Calculated properties

Task: estimate the PET-OMAD-S (machine-learned potential) result for IrAu<sub>8</sub> in I4/mmm.
Answer: G<sub>Hill</sub> 27.44 GPa, aggregate Young's modulus Y (VRH) 78.35 GPa, elastic stiffness constant C<sub>11</sub> 225.0 GPa, elastic stiffness constant C<sub>12</sub> 150.2 GPa, elastic stiffness constant C<sub>13</sub> 169.4 GPa and elastic stiffness constant C<sub>33</sub> 201.2 GPa

Task: estimate the r2SCAN result for AgCuIn<sub>2</sub>Te<sub>4</sub> in I-42m.
Answer: G<sub>Hill</sub> 17.74 GPa, aggregate Young's modulus Y (VRH) 47.10 GPa, elastic stiffness constant C<sub>11</sub> 60.31 GPa, elastic stiffness constant C<sub>12</sub> 38.72 GPa, elastic stiffness constant C<sub>13</sub> 37.97 GPa and elastic stiffness constant C<sub>33</sub> 59.13 GPa

Task: estimate the PBEsol result for CsLi5Bi2 in P3m1.
Answer: G<sub>Hill</sub> 6.45 GPa, aggregate Young's modulus Y (VRH) 17.11 GPa, elastic stiffness constant C<sub>11</sub> 46.11 GPa, elastic stiffness constant C<sub>12</sub> 11.97 GPa, elastic stiffness constant C<sub>13</sub> 2.59 GPa and elastic stiffness constant C<sub>33</sub> 28.29 GPa

Task: estimate the MACE-MPA-0+D3(BJ) (machine-learned potential) result for Ga<sub>12</sub>Sn<sub>3</sub>Sb<sub>6</sub>Te<sub>2</sub>S in Fmm2.
Answer: G<sub>Hill</sub> 18.85 GPa, aggregate Young's modulus Y (VRH) 50.14 GPa, highest Gamma-point phonon wavenumber of the calculated cell 229.8 1/cm, E<sub>mix</sub> (ref. Ga<sub>4</sub>SnSb<sub>2</sub>Te and Ga<sub>4</sub>SnSb<sub>2</sub>S, both Fmm2) 2.123 meV/atom, Poisson's ratio from the Hill-averaged bulk and shear moduli 0.330 and longitudinal acoustic velocity (polycrystalline average) 3.705 km/s